SiHCl3 adsorbed at the hydroxylated (111) facet of bixbyite-structured In2O3 bearing 3.4 bridging OH groups per nm², coverage 0.56 × 10¹⁴ cm⁻², molecular state by RPBE-D3//r²SCAN+rVV10 (remark: not checked against measurements) → adsorption energy, negative when adsorption is favourable -1.00 eV
alpha-quartz SiO2 in P3221, F on O's site next to Hf on Si's site, net spin 0 μB at charge +1 and 1 μB at charge 0, in a metastable form at charge +1 by DFT-r2SCAN (remark: it has rearranged away from the named sites; one charge is never the lowest (negative U)) → total mass-weighted distortion ΔQ (+1/0) 6.53 amu^½ Å, max. atomic displacement, +1/0 0.80 angstrom
amorphous SiO2 between TaN(001) electrodes with 4.0 more O per nm², Si atom (bonded to 3 O at 1.65 to 1.70 Å and 1 Si at 2.41 Å; 1.2 Å from the defect's centre; 5.1 Å into the amorphous SiO2 from the electrode's outer plane) at an O vacancy (3.9 Å into the amorphous SiO2 from the electrode's outer plane) in a stack by LAK ΔSCF on r²SCAN geometries (remark: atoms' shifts narrowly missed their lab check; one small model of the interface; the oxide's binding energies are probably too high) → Fermi-level-referenced Si 2p binding energy (calibrated with one measured line) 102.59 eV
amorphous Si3N4 slab terminated by NH2 (4.3 nm⁻²) and NH (4.3 nm⁻²), C atom (in a molecule with no bond to the surface; bonded to 2 H and 2 C; 1.5 Å above the adsorbate-free surface's top heavy atom) of intact adsorbed Ru(EtCp)2, at a coverage of 0.86/nm² by HSE06 ΔSCF on r²SCAN+rVV10 geometries (remark: its lab check passed, but had no case like this; one small patch, and a learned potential made the glass; the surface is metastable, as it has a lower form) → C 1s core-level binding energy (CLBE, from the surface's pre-adsorption vacuum level, aligned to one measured peak) 289.02 eV
Ir(111) (clean surface), ordered monolayer of the thiol C12H10S (R-SH → RS* + ½ H2, R = biphenyl-4-yl) by optB88-vdW on rev-vdW-DF2 geometries (remark: not checked against measurements; a thicker slab probably binds a little more strongly; a small difference, which magnifies errors) → energy change per molecule added on taking the packing density from 3.93 to 4.49 per nm² (negative if energy is released) -0.9 eV, energy change per molecule added on taking the packing density from 4.49 to 5.24 per nm² (negative if energy is released) -0.7 eV
CO adsorbed on the clean TaC(100) surface, coverage 0.78 × 10¹⁴ cm⁻², molecular state by rev-vdW-DF2 → shortest C(adsorbate)-Ta(surface) bond length 2.15 angstrom
HfO2/SiO2 gate stack on Si0.5Ge0.5(001) biaxially strained to Si, mean line of the regular O atoms inside the amorphous HfO2 in a stack by PBEsol on HSE06 geometries (remark: one small model of the interface; the alloy is an ordered stand-in) → std. dev. over atoms of the initial-state O 1s BE shift 0.23 eV
Ge(100)-(2×1), with one H on each dimer atom, reaction Ge-H* + SiH(NMe2)3 → Ge-SiH(NMe2)2* + HNMe2 (ligand exchange on a hydrogen-ended surface), 1.28 nm² cell by rev-vdW-DF2//r²SCAN+rVV10 (remark: not checked against measurements; includes a rearrangement after desorption) → desorption energy of the gas-phase product -0.10 eV
orthorhombic Hf0.5Zr0.5O2(100)/amorphous SiO2 stack, interstitial H (charge +1; 2.1 Å into the amorphous SiO2 from the interface; nearest its centre are H at 0.0 Å, O at 1.0 Å and O at 2.1 Å) in a stack by PBEsol on HSE06 geometries (remark: atoms' shifts narrowly missed their lab check; one small model of the interface; the alloy is an ordered stand-in) → initial-state contribution to the defect-induced Si 2p binding-energy shift ΔE_B of an individual atom 3.0 Å from the defect center (algebraically higher of 2 distinct shifts at that distance) 0.41 eV, initial-state O 1s binding energy shift due to the defect, for a single atom 3.0 Å from the defect centre 0.43 eV, initial-state O 1s binding energy shift due to the defect, for a single atom 3.3 Å from the defect centre 0.20 eV, initial-state Si 2p binding energy shift due to the defect, for a single atom 3.3 Å from the defect centre 0.38 eV, initial-state O 1s binding energy shift due to the defect, for a single atom 3.4 Å from the defect centre 0.17 eV, defect-induced initial-state O 1s binding-energy shift for one atom 3.5 Å from the defect center (lower-valued of 2 site types at that distance) 0.17 eV
Ir at the Cu(111)/Ru(0001) coincidence interface, area per solute 0.72 nm², surface cell ratio 13:12, relative rotation 16.1°, residual Ru strain -2.7% / -2.7% by RPBE (remark: the same calculation in r2SCAN missed its lab check; an idealized interface, with no sites tried inside the Ru; the conductor would break within itself first) → Rice-Wang embrittlement energy per solute atom, signed negative for embrittlers and positive for cohesion enhancers, solute ending up on the Cu fracture surface 0.41 eV
HfZrO4 in Pc, C on O's site next to N on O's site, polar orthorhombic phase, Hf and Zr in alternate (001) planes, charge 0, spin 1/2, on the O site with 2 Hf and 2 Zr at a mean 2.19 Å and the O site with 2 Hf and 2 Zr at a mean 2.19 Å, about C1 symmetry, nucleus: Zr with 6 O at 2.01 to 2.77 Å, 1 N at 2.17 Å and 1 C at 2.20 Å, 2.2 Å from the atom with the most spin by r²SCAN on HSE06 geometries → C_Q(⁹¹Zr) 64.6 MHz, Voronoi spin population of the atom 0.005 electrons
P42/nmc tetragonal Hf0.5Zr0.5O2 containing 9.38% gallium and 9.38% phosphorus on the metal sites, stress-free, Hf13Zr13Ga3P3O64 SQS supercell, one configuration by DFT-HSE06 (remark: not checked against measurements; the tetragonal cell is distorted, and is tetragonal only on average) → mean high-frequency relative permittivity 4.32
otherwise H-covered Si(001)-2×1, band of the Si-Cl stretch of Cl bonded to Si (mixed with the antisymmetric Si-C stretch of C bonded to four Si; 2 modes per cell) at the reacting site after the step SiH2Cl2(g) → SiH2Cl* + Cl* (at the two atoms of one dimer (bare Si and bare C)), 2.4 nm² cell by r²SCAN+rVV10 (remark: the product may have lower forms; less sure, as it couples to atoms that were held) → relative weight of the specified vibration in the band 69 %
Al(111) (clean surface), ordered monolayer of the thiol C2H6S (R-SH → RS* + ½ H2, R = ethyl), 4.84 molecules/nm², 1 per cell by rev-vdW-DF2 (remark: not checked against measurements; a thicker slab binds a little more weakly) → energy change per molecule on reaction of the gas with the uncoated surface (negative if energy is released) -1.27 eV, ΔE_rxn per unit area (vs uncoated surface + gas, negative if exothermic) -6.2 eV/nm²
cyclo[CCHCHCHCH] adsorbed on Al/Ir-terminated IrAl(110) precovered with 4.9 AlCl per nm², 1.02 nm² cell by optB88-vdW//rev-vdW-DF2 (remark: the same calculation in rev-vdW-DF2 missed its lab check on clean surfaces; the layer rearranges into a higher form than its reference, and a lower one may exist) → formation energy (reference species: CH4(g), H2(g)) 6.24 eV, ΔE_ads relative to the clean surface (positive = weaker adsorption) 0.47 eV
gallium nitride (GaN), arsenic at the nitrogen position neighboring iron at the gallium position, charge +1, spin 2, about C3v symmetry, nucleus: Ga with 4 N at 1.92 to 1.98 Å, 2.85 Å from the atom with the most spin, mean of 3 alike by r²SCAN on HSE06 geometries (remark: may be spin-contaminated; the sign means little, as η is near 1) → ⁶⁹Ga quadrupolar coupling constant C_Q 14.3 MHz
hydroxylated monoclinic HfO2(-111), with 2.3 terminal OH, 2.3 bridging OH and 2.3 H2O per nm², recoil ejection of OH from the surface, 8.088 eV of recoil energy imparted along the outward normal to the entire OH moiety, attached via 1 O–Hf bond with its O lying 0.56 Å beneath the topmost atom, 1.31 nm² simulation cell, 0 K, single run by r²SCAN molecular dynamics (remark: the fragment may still share charge with the slab where its flight was stopped) → normal translational energy of OH at t = 5.74 fs 7.11 eV, normal translational energy of OH at t = 11.95 fs 5.82 eV, normal translational energy of OH at t = 17.64 fs 4.97 eV, normal translational energy of OH at t = 25 fs 4.17 eV, normal translational energy of OH at t = 32.88 fs 3.49 eV, normal translational energy of OH at t = 41.33 fs 2.90 eV
non-crystalline In-Ga oxide of metal composition In:Ga = 2:1, O atom (bonded to 3 In and 1 Ga; 2.77 Å from the defect) at an O vacancy holding one H (charge -1; as H on metal; the missing O was bonded to 2 In and 1 Ga; nearest metals In at 1.9 Å, In at 2.0 Å, Ga at 2.8 Å, In at 3.4 Å and In at 3.4 Å) by DFT-r2SCAN (remark: such values missed their lab check; a learned potential made the glass; it may ionize in a larger cell; metals trap two of the electrons, and in HSE06 such forms are almost never as stable as charge +1; includes a lasting rearrangement of the glass) → C_Q(¹⁷O) 1.74 MHz, electric-field-gradient (EFG) asymmetry η 0.79
Si(110) slab with the remaining surface sites capped by H atoms, reaction CH3* + H* → CH4(g) (recombinative desorption) at two top atoms that face each other across a trough (Si-CH3 and Ge-H), periodic cell with a 1.25 nm² cross section by r²SCAN+rVV10 → TS bond length of the new C-H bond 1.29 angstrom, TS bond length of the scissile Si-C bond 2.28 angstrom, TS bond length of the scissile Ge-H bond 1.97 angstrom, lower bound on the imaginary barrier frequency ω‡ 846 cm⁻¹
aqueous conversion of [Cu(C6H5N3)2(H2O)]⁺ (T-shaped, singlet, ligand bound by 2 ring N, protonated at ring N ×2) to [Cu(C6H5N3)2]⁺ (linear, singlet, ligand bound by 2 ring N, protonated at ring N ×2), balanced by liquid water; ligand, in any protonation state: benzotriazole by PBE0-D3(BJ)/SMD//B3LYP-D4 with no outer waters (remark: not checked against measurements) → standard ΔG at 25 °C -7.0 kJ mol⁻¹
tetragonal (P42/nmc) phase of Hf0.5Zr0.5O2 doped with Tm on 6.25% of cation sites, with 1.56% of the O sites vacant for charge compensation, stress-free, Hf15Zr15Tm2O63 SQS supercell, one configuration by DFT-r2SCAN (remark: not checked against measurements) → shortest pseudocubic lattice parameter 5.089 angstrom, intermediate pseudocubic lattice parameter 5.096 angstrom, longest pseudocubic lattice constant 5.190 angstrom
amorphous InGaZnO_x (In/Ga/Zn molar ratio 1/4/1), In atom (bonded to 6 O at 2.15 to 2.28 Å), melt-quench model no. 4, without defects by r²SCAN with semicore states (remark: such values missed their lab check, which had only other elements; a learned potential made the glass) → ¹¹⁵In nuclear quadrupole coupling constant (C_Q) 89 MHz
Ti-substituted Hf0.25Zr0.75O2 (monoclinic, P21/c) with a Ti cation fraction of 6.25%, stress-free, Zr23Hf7Ti2O64 SQS supercell, one configuration by DFT-HSE06 (remark: not checked against measurements) → mean high-frequency relative permittivity 4.53
C diffusion along the coherent interface of Rh(111) with Ru(0001), coincidence lattice with 1:1 surface cells, θ = 0°, ε(Ru) = -0.6%, -0.6% by DFT-r2SCAN (remark: this method missed its lab check; an idealized interface) → interstitial C migration energy along [-101] 1.55 eV, interstitial C migration energy along [1-21] 1.55 eV
hafnon (hafnium silicate), boron at the silicon position neighboring titanium at the hafnium position, charge 0, spin 1/2, about Cs symmetry, nucleus: Si with 4 O at 1.61 to 1.63 Å, 3.87 Å from the atom with the most spin by PBEsol on HSE06 geometries (remark: a lower, rearranged state exists; the isotropic part lacks core polarization) → isotropic HFCC of ²⁹Si 1.40 MHz, ²⁹Si anisotropic hyperfine parameter b (with A∥ = a + 2b) -0.21 MHz
hexagonal lanthanum oxide in No. 164, antimony at the lanthanum position, charge -1, spin 1/2, about Cs symmetry, nucleus: O with 1 Sb at 2.04 Å and 3 La at 2.44 to 2.46 Å, 2.04 Å from the atom with the most spin by r²SCAN on HSE06 geometries (remark: this charge is never the stable one; in a test radical the isotropic part was over 25% off the all-electron value) → isotropic ¹⁷O hyperfine constant A_iso -12.0 MHz, uniaxial hyperfine constant b of the oxygen-17 nucleus (A∥ = a + 2b) -7.25 MHz
Si2N2O in Cmc21, Al on Si's site next to O on N's site, charge +1, spin 1/2, about C1 symmetry, nucleus: Al with 2 O at 1.67 to 1.85 Å and 2 N at 1.78 to 1.90 Å, part of the defect, 1.9 Å from the atom with the most spin by DFT-HSE06 (remark: the isotropic part lacks core polarization) → smallest-magnitude principal value of the ²⁷Al hyperfine tensor -25.2 MHz, principal ²⁷Al hyperfine coupling of second-largest magnitude -27.0 MHz, largest-magnitude principal value of the ²⁷Al hyperfine tensor -27.8 MHz
ferroelectric Pca2_1 ZrO2(111) film sandwiched between Re(0001) electrodes under short-circuit conditions, thickness 6 cation layers, hcp-Re strained to the film's in-plane lattice, single domain, abrupt interfaces, cubic fluorite as the polarization reference by PBEsol on r²SCAN+rVV10 geometries (remark: not checked against measurements) → E_⊥ in the film (normal to the film plane, negative if opposing P) -1.2 MV/cm
magnesium oxide (MgO), boron at the magnesium position neighboring titanium at the magnesium position, charge +3, atom: O with 1 Ti at 1.92 Å and 4 Mg at 2.07 to 2.20 Å, 1.9 Å from the defect by PBEsol ΔSCF on r²SCAN geometries (remark: such values missed their lab check) → O 1s core-level binding energy shift from the defect-free crystal 1.25 eV
GaEt3 adsorbed on bare GaAs(110), coverage 0.74 per nm², reacted: split into GaC4H10 (on As) and C2H5 (on Ga), 1 Ga-C bond opened by HSE06-D3//r²SCAN+rVV10 (remark: the same calculation in r2SCAN+rVV10 missed its lab check; other products may be lower) → adsorption energy with surface reaction, referenced to the gas-phase molecule (exothermic negative) -1.98 eV
gaseous WH2Cl2, name: dichlorodihydridotungsten by binary-encounter-Bethe (BEB) theory on G0W0 levels//ωB97X-D3(BJ) (remark: not checked against measurements) → maximum total electron ionization cross section σ_max 13.1 Å², E(σ_max) for electron-impact ionization 67 eV
gas-phase dissociation Ti(GeH3)(NMe2)3⁺ → Ti(GeH3)(NMe2)2 + NMe2⁺ (rearranged) by ωB97M-V//ωB97X-D3(BJ) (remark: not checked against measurements) → dissociation energy D_0 1.87 eV